Simulation summary

Task: estimate the r2SCAN meta-GGA result for m-phase Hf$_{0.5}$Zr$_{0.5}$O$_2$ (P21/c) with a cerium content of 12.5% of all cations (+2% biaxial strain relative to the polar phase's (111) plane, lowest-energy orientation for this phase, one Hf$_{14}$Zr$_{14}$Ce$_4$O$_{64}$ SQS cell) (remark: not checked against measurements).
Answer: smallest of the three pseudocubic lattice parameters 5.033 Å, intermediate-length cell edge in the pseudocubic setting 5.179 Å and longest edge of the pseudocubic cell 5.373 Å

Task: estimate the r2SCAN meta-GGA result for tetragonal P42/nmc Hf$_{0.25}$Zr$_{0.75}$O$_2$ with Ce substituting 3.12% of the cations (zero stress, one Zr$_{24}$Hf$_7$CeO$_{64}$ special quasirandom structure (SQS)).
Answer: smallest of the three pseudocubic lattice parameters 5.096 Å, intermediate-length cell edge in the pseudocubic setting 5.097 Å and longest edge of the pseudocubic cell 5.230 Å

Task: estimate the r2SCAN meta-GGA result for tetragonal (P42/nmc) Hf0.5Zr0.5O2 with Be on 3.12% of the cation sites and compensating vacancies on 1.56% of the O sites (clamped to the polar phase's (111) plane at +2% biaxial strain, in its own lowest orientation, one quasi-random Zr16Hf15BeO63 cell) (remark: not checked against measurements; the tetragonal cell is distorted, and is tetragonal only on average).
Answer: smallest of the three pseudocubic lattice parameters 5.088 Å, intermediate-length cell edge in the pseudocubic setting 5.141 Å and longest edge of the pseudocubic cell 5.213 Å

Task: estimate the DFT (PBEsol) result for Ba-Mo co-doped m-ZrO$_2$ (P21/c), 6.25 cat% Ba and 6.25 cat% Mo (zero stress, one Zr$_{28}$Ba$_2$Mo$_2$O$_{64}$ special quasirandom structure (SQS)) (remark: not checked against measurements).
Answer: smallest of the three pseudocubic lattice parameters 5.193 Å, intermediate-length cell edge in the pseudocubic setting 5.199 Å and longest edge of the pseudocubic cell 5.412 Å

Q: What does HSE06 hybrid DFT give for tetragonal P42/nmc HfO$_2$ with Al and Nb substituting 6.25% and 6.25% of the cations, respectively (zero stress, one Hf$_{28}$Al$_2$Nb$_2$O$_{64}$ special quasirandom structure (SQS)) (remark: not checked against measurements; the tetragonal cell is distorted, and is tetragonal only on average)?
A: The smallest of the three pseudocubic lattice parameters is 5.044 Å, the intermediate-length cell edge in the pseudocubic setting is 5.085 Å and the longest edge of the pseudocubic cell is 5.245 Å.

Q: What does r2SCAN+rVV10 give for the nonpolar orthorhombic Pbcn polymorph of HfO$_2$ at an Ca cation fraction of 3.12% and a compensating O-vacancy site fraction of 1.56% (zero stress, one Hf$_{31}$CaO$_{63}$ special quasirandom structure (SQS)) (remark: not checked against measurements)?
A: The smallest of the three pseudocubic lattice parameters is 4.925 Å, the intermediate-length cell edge in the pseudocubic setting is 5.206 Å and the longest edge of the pseudocubic cell is 5.681 Å.

Task: estimate the r2SCAN+rVV10 result for monoclinic (P21/c) HfO$_2$ where La and Al occupy 3.12% and 3.12% of the cation sites and compensating vacancies occupy 1.56% of the O sites (zero stress, one Hf$_{30}$LaAlO$_{63}$ special quasirandom structure (SQS)) (remark: not checked against measurements).
Answer: smallest of the three pseudocubic lattice parameters 5.096 Å, intermediate-length cell edge in the pseudocubic setting 5.171 Å and longest edge of the pseudocubic cell 5.278 Å

Q: What does DFT-LDA give for Mg-doped monoclinic HfO$_2$ (P21/c) with Mg on 9.38% of cation sites and charge-compensating vacancies on 4.69% of O sites (zero stress, one Hf$_{29}$Mg$_3$O$_{61}$ special quasirandom structure (SQS)) (remark: not checked against measurements)?
A: The smallest of the three pseudocubic lattice parameters is 5.067 Å, the intermediate-length cell edge in the pseudocubic setting is 5.088 Å and the longest edge of the pseudocubic cell is 5.220 Å.

Q: What does r2SCAN+rVV10 give for t-Hf$_{0.5}$Zr$_{0.5}$O$_2$:Ga (P42/nmc) with 6.25% Ga on the cation sublattice and 1.56% charge-compensating V_O on the O sublattice (+1% biaxial strain relative to the polar phase's (111) plane, lowest-energy orientation for this phase, one Hf$_{15}$Zr$_{15}$Ga$_2$O$_{63}$ SQS cell) (remark: not checked against measurements; the tetragonal cell is distorted, and is tetragonal only on average)?
A: The smallest of the three pseudocubic lattice parameters is 5.067 Å, the intermediate-length cell edge in the pseudocubic setting is 5.076 Å and the longest edge of the pseudocubic cell is 5.198 Å.

Task: estimate the r2SCAN+rVV10 result for antipolar orthorhombic (Pbca) HfO2 (clamped to the polar phase's (011) plane at -3% biaxial strain, in its own lowest orientation) (remark: not checked against measurements).
Answer: smallest of the three pseudocubic lattice parameters 5.001 Å, intermediate-length cell edge in the pseudocubic setting 5.033 Å and longest edge of the pseudocubic cell 5.074 Å

Q: What does r2SCAN meta-GGA give for antipolar orthorhombic (Pbca) Hf$_{0.5}$Zr$_{0.5}$O$_2$ doped with 6.25 cat.% Si (zero stress, one Hf$_{15}$Zr$_{15}$Si$_2$O$_{64}$ special quasirandom structure (SQS)) (remark: not checked against measurements)?
A: The smallest of the three pseudocubic lattice parameters is 5.009 Å, the intermediate-length cell edge in the pseudocubic setting is 5.078 Å and the longest edge of the pseudocubic cell is 5.207 Å.

Q: What does DFT (PBEsol) give for antipolar Pbca HfO$_2$ co-doped with 3.12% La and 3.12% Gd on the cation sublattice and charge-compensated by 1.56% vacancies on the O sublattice (zero stress, one Hf$_{30}$LaGdO$_{63}$ special quasirandom structure (SQS)) (remark: not checked against measurements)?
A: The smallest of the three pseudocubic lattice parameters is 5.011 Å, the intermediate-length cell edge in the pseudocubic setting is 5.082 Å and the longest edge of the pseudocubic cell is 5.241 Å.

Task: estimate the DFT (PBEsol) result for m-HfO$_2$ (space group P21/c) with substitutional La at 6.25% of cation sites and F at 3.12% of anion sites (zero stress, one Hf$_{30}$La$_2$O$_{62}$F$_2$ special quasirandom structure (SQS)) (remark: not checked against measurements).
Answer: smallest of the three pseudocubic lattice parameters 5.154 Å, intermediate-length cell edge in the pseudocubic setting 5.205 Å and longest edge of the pseudocubic cell 5.314 Å

Q: What does DFT (PBEsol) give for m-phase Hf$_{0.5}$Zr$_{0.5}$O$_2$ (P21/c) with a silicon content of 6.25% of all cations (-1% biaxial strain relative to the polar phase's (111) plane, lowest-energy orientation for this phase, one Hf$_{15}$Zr$_{15}$Si$_2$O$_{64}$ SQS cell) (remark: not checked against measurements; the monoclinic phase is strongly distorted)?
A: The smallest of the three pseudocubic lattice parameters is 5.023 Å, the intermediate-length cell edge in the pseudocubic setting is 5.154 Å and the longest edge of the pseudocubic cell is 5.376 Å.

Task: estimate the r2SCAN meta-GGA result for antipolar orthorhombic (Pbca) Hf0.5Zr0.5O2 with Co on 9.38% of the cation sites and compensating vacancies on 4.69% of the O sites (stress-free, one quasi-random Zr15Hf14Co3O61 cell) (remark: not checked against measurements).
Answer: smallest of the three pseudocubic lattice parameters 5.041 Å, intermediate-length cell edge in the pseudocubic setting 5.115 Å and longest edge of the pseudocubic cell 5.199 Å

Task: estimate the HSE06 hybrid DFT result for monoclinic (P21/c) HfO2 with Eu on 6.25% of the cation sites and compensating vacancies on 1.56% of the O sites (stress-free, one quasi-random Hf30Eu2O63 cell) (remark: not checked against measurements).
Answer: smallest of the three pseudocubic lattice parameters 5.168 Å, intermediate-length cell edge in the pseudocubic setting 5.189 Å and longest edge of the pseudocubic cell 5.333 Å

Q: What does r2SCAN+rVV10 give for Co-doped monoclinic ZrO$_2$ (P21/c) with Co on 9.38% of cation sites and charge-compensating vacancies on 4.69% of O sites (zero stress, one Zr$_{29}$Co$_3$O$_{61}$ special quasirandom structure (SQS)) (remark: not checked against measurements)?
A: The smallest of the three pseudocubic lattice parameters is 5.144 Å, the intermediate-length cell edge in the pseudocubic setting is 5.156 Å and the longest edge of the pseudocubic cell is 5.306 Å.

Q: What does DFT (PBEsol) give for m-phase HfO$_2$ (P21/c) with a cerium content of 6.25% of all cations (+3% biaxial strain relative to the polar phase's (111) plane, lowest-energy orientation for this phase, one Hf$_{30}$Ce$_2$O$_{64}$ SQS cell) (remark: not checked against measurements)?
A: The smallest of the three pseudocubic lattice parameters is 4.984 Å, the intermediate-length cell edge in the pseudocubic setting is 5.145 Å and the longest edge of the pseudocubic cell is 5.345 Å.

Q: What does DFT-LDA give for ZrO$_2$ (Pca2₁) doped with Si at 6.25% of the cation sublattice (-3% biaxial strain relative to the polar phase's (001) plane, lowest-energy orientation for this phase, one Zr$_{30}$Si$_2$O$_{64}$ SQS cell) (remark: not checked against measurements)?
A: The smallest of the three pseudocubic lattice parameters is 4.854 Å, the intermediate-length cell edge in the pseudocubic setting is 5.080 Å and the longest edge of the pseudocubic cell is 5.279 Å.

Q: What does r2SCAN+rVV10 give for antipolar orthorhombic (Pbca) ZrO2 with Sc on 6.25% of the cation sites and compensating vacancies on 1.56% of the O sites (stress-free, one quasi-random Zr30Sc2O63 cell) (remark: not checked against measurements)?
A: The smallest of the three pseudocubic lattice parameters is 5.033 Å, the intermediate-length cell edge in the pseudocubic setting is 5.095 Å and the longest edge of the pseudocubic cell is 5.251 Å.

Q: What does DFT (PBEsol) give for t-HfO$_2$:Y (P42/nmc) with 6.25% Y on the cation sublattice and 1.56% charge-compensating V_O on the O sublattice (+1% biaxial strain relative to the polar phase's (111) plane, lowest-energy orientation for this phase, one Hf$_{30}$Y$_2$O$_{63}$ SQS cell) (remark: not checked against measurements; the tetragonal cell is distorted, and is tetragonal only on average)?
A: The smallest of the three pseudocubic lattice parameters is 5.081 Å, the intermediate-length cell edge in the pseudocubic setting is 5.087 Å and the longest edge of the pseudocubic cell is 5.173 Å.

Task: estimate the r2SCAN meta-GGA result for HfO$_2$ in the antipolar Pbca phase with Mo substituting on 6.25% of cation sites and cation vacancies on 3.12% of cation sites compensating the charge (zero stress, one Hf$_{29}$Mo$_2$O$_{64}$ special quasirandom structure (SQS)) (remark: not checked against measurements).
Answer: smallest of the three pseudocubic lattice parameters 4.989 Å, intermediate-length cell edge in the pseudocubic setting 5.056 Å and longest edge of the pseudocubic cell 5.218 Å

Q: What does DFT (PBEsol) give for tetragonal (P42/nmc) ZrO2 with La on 6.25% of the cation sites and compensating vacancies on 1.56% of the O sites (clamped to the polar phase's (111) plane at -3% biaxial strain, in its own lowest orientation, one quasi-random Zr30La2O63 cell) (remark: not checked against measurements; the tetragonal cell is distorted, and is tetragonal only on average)?
A: The smallest of the three pseudocubic lattice parameters is 5.137 Å, the intermediate-length cell edge in the pseudocubic setting is 5.146 Å and the longest edge of the pseudocubic cell is 5.321 Å.

Task: estimate the r2SCAN+rVV10 result for monoclinic P21/c ZrO$_2$ (polar-phase (011) in-plane lattice, ε$_∥$ = +3%, this phase in its lowest-energy epitaxial orientation) (remark: not checked against measurements).
Answer: smallest of the three pseudocubic lattice parameters 4.936 Å, intermediate-length cell edge in the pseudocubic setting 5.075 Å and longest edge of the pseudocubic cell 5.429 Å